Simulation summary

Compound, Space group, Method, Result
orthorhombic ZrVCo, Amm2, r²SCAN, mean Bader basin volume (Zr) 14.6 Å³; mean Bader basin volume (V) 14.1 Å³; mean Bader basin volume (Co) 16.3 Å³
PtCu2Au2, Cmmm, r²SCAN, mean Bader basin volume (Pt) 17.2 Å³; mean Bader basin volume (Cu) 10.4 Å³; mean Bader basin volume (Au) 18.5 Å³
hexagonal Co2Ir, P6/mmm, r²SCAN, mean Bader basin volume (Co) 10.0 Å³; mean Bader basin volume (Ir) 16.7 Å³
Lu2O2Se, P-3m1, r²SCAN, mean Bader basin volume (Lu) 12.6 Å³; mean Bader basin volume (O) 13.8 Å³; mean Bader basin volume (Se) 28.2 Å³
C2H4N5NaO6, C2/c, r2SCAN+rVV10, mean Bader basin volume (Na) 8.8 Å³; mean Bader basin volume (C) 5.4 Å³; mean Bader basin volume (O) 18.0 Å³; mean Bader basin volume (N) 10.6 Å³; mean Bader basin volume (H) 2.1 Å³
hexagonal La3Pd2In3, P-62m, r²SCAN, mean Bader basin volume (La) 23.2 Å³; mean Bader basin volume (Pd) 25.8 Å³; mean Bader basin volume (In) 30.5 Å³
trigonal Hf(SeO4)2, P-3m1, r2SCAN+rVV10, mean Bader basin volume (Hf) 9.9 Å³; mean Bader basin volume (Se) 7.7 Å³; mean Bader basin volume (O) 16.4 Å³
monoclinic RuOF2, P21/c, r²SCAN, mean Bader basin volume (Ru) 11.2 Å³; mean Bader basin volume (O) 13.3 Å³; mean Bader basin volume (F) 13.5 Å³
rhombohedral magnesium aluminum oxide, R3m, r²SCAN, mean Bader basin volume (Mg) 4.8 Å³; mean Bader basin volume (Al) 3.3 Å³; mean Bader basin volume (O) 13.6 Å³
rhombohedral Li2FePuO6, R3, r2SCAN+U, mean Bader basin volume (Li) 3.1 Å³; mean Bader basin volume (Fe) 7.5 Å³; mean Bader basin volume (Pu) 13.0 Å³; mean Bader basin volume (O) 13.4 Å³
triclinic C12H10Cl2NNaO5, P-1, r2SCAN+rVV10, mean Bader basin volume (Na) 8.8 Å³; mean Bader basin volume (C) 9.1 Å³; mean Bader basin volume (O) 17.4 Å³; mean Bader basin volume (N) 13.3 Å³; mean Bader basin volume (H) 4.6 Å³; mean Bader basin volume (Cl) 28.2 Å³
orthorhombic strontium cobaltate, Pna21, r2SCAN+U, mean Bader basin volume (Sr) 16.3 Å³; mean Bader basin volume (Co) 6.6 Å³; mean Bader basin volume (O) 12.6 Å³
orthorhombic Y3Cu4Ga4, Immm, r²SCAN, mean Bader basin volume (Y) 15.7 Å³; mean Bader basin volume (Cu) 16.7 Å³; mean Bader basin volume (Ga) 20.8 Å³
monoclinic CdHfSiO5, C2/c, r²SCAN, mean Bader basin volume (Cd) 15.6 Å³; mean Bader basin volume (Hf) 9.8 Å³; mean Bader basin volume (Si) 2.8 Å³; mean Bader basin volume (O) 14.6 Å³
Rb2Y2PaS6, C2/m, r2SCAN+rVV10, mean Bader basin volume (Rb) 28.6 Å³; mean Bader basin volume (Y) 14.6 Å³; mean Bader basin volume (Pa) 20.2 Å³; mean Bader basin volume (S) 34.1 Å³
rhombohedral MgPd3In3, R-3m, r²SCAN, mean Bader basin volume (Mg) 6.4 Å³; mean Bader basin volume (Pd) 22.1 Å³; mean Bader basin volume (In) 20.1 Å³
tetragonal Ba2MgAgAu, P4/nmm, r²SCAN, mean Bader basin volume (Ba) 33.4 Å³; mean Bader basin volume (Mg) 10.8 Å³; mean Bader basin volume (Ag) 50.8 Å³; mean Bader basin volume (Au) 45.6 Å³
orthorhombic C2H5ClZn, Pbca, r2SCAN+rVV10, mean Bader basin volume (Zn) 14.8 Å³; mean Bader basin volume (C) 10.8 Å³; mean Bader basin volume (H) 6.6 Å³; mean Bader basin volume (Cl) 27.2 Å³
tetragonal Ti4RhBi2, I4/mcm, r²SCAN, mean Bader basin volume (Ti) 12.7 Å³; mean Bader basin volume (Rh) 21.7 Å³; mean Bader basin volume (Bi) 34.9 Å³
tetragonal BaAc2Mn2O7, I4/mmm, r2SCAN+U, mean Bader basin volume (Ba) 21.1 Å³; mean Bader basin volume (Mn) 7.8 Å³; mean Bader basin volume (Ac) 20.8 Å³; mean Bader basin volume (O) 12.9 Å³
orthorhombic Pb2Cu3O2(NO3)2(SeO3)2, Cmc21, r2SCAN+U+rVV10, mean Bader basin volume (Pb) 21.5 Å³; mean Bader basin volume (Cu) 13.3 Å³; mean Bader basin volume (N) 5.9 Å³; mean Bader basin volume (Se) 14.4 Å³; mean Bader basin volume (O) 14.3 Å³
rhombohedral NaTlCa2I6, R3, r2SCAN+rVV10, mean Bader basin volume (Na) 10.6 Å³; mean Bader basin volume (Tl) 33.7 Å³; mean Bader basin volume (Ca) 14.7 Å³; mean Bader basin volume (I) 54.5 Å³
orthorhombic ordered Rb0.25K0.5Li0.25Cl, Cmcm, r2SCAN+rVV10, mean Bader basin volume (Rb) 30.1 Å³; mean Bader basin volume (K) 20.5 Å³; mean Bader basin volume (Li) 3.7 Å³; mean Bader basin volume (Cl) 39.0 Å³
K2Rh2USe6, C2/m, r2SCAN+rVV10, mean Bader basin volume (K) 22.1 Å³; mean Bader basin volume (Rh) 15.6 Å³; mean Bader basin volume (U) 20.3 Å³; mean Bader basin volume (Se) 30.6 Å³